a-InGaZnO$_4$, O atom (bonded to 2 In and 1 Ga; 3.57 Å from the defect) at interstitial H (charge -1; as H on metal; nearest metals Zn at 1.6 Å, Ga at 1.8 Å, Ga at 2.7 Å, In at 3.1 Å and Ga at 3.3 Å) by LAK on r2SCAN geometries (remark: such values missed their lab check; a learned potential made the glass; usually not the lowest form at this charge) → nuclear quadrupole coupling constant C_Q of ¹⁷O 4.25 MHz